First-principles data

At the r²SCAN+rVV10//rev-vdW-DF2 level, the deposition reaction W(CO)6 + 6 CH3OH → W + 12 HCHO (solid W, all other species gaseous) (remark: this method missed its lab check, putting depositions too far uphill) shows a reaction energy (electronic) of 10.31 eV, a Δ_rG at 200 °C, p_i = 1 bar for every gas of 6.00 eV, a Δ_rG at 300 °C, p_i = 1 bar for every gas of 5.30 eV and a Δ_rG at 400 °C, p_i = 1 bar for every gas of 4.60 eV. According to r²SCAN+rVV10//rev-vdW-DF2, the reaction 1/2 [NiCl2]2(g) + chd(g) → Ni(s) + C6H6(g) + 2 HCl(g) (chd: 1,3-cyclohexadiene) (remark: this method missed its lab check, putting depositions too far uphill) has a reaction energy (electronic) of -0.65 eV, a Δ_rG at 200 °C, p_i = 1 bar for every gas of -1.56 eV, a Δ_rG at 300 °C, p_i = 1 bar for every gas of -1.71 eV and a Δ_rG at 400 °C, p_i = 1 bar for every gas of -1.86 eV.